With DFT (r2SCAN), we obtain for In₄Al₄N₂AsP₅ in Imm2 an In₂Al₂NAs₃–In₂Al₂NP₃ mixing energy (Amm2 endmembers as reference) of 4.161 meV per atom.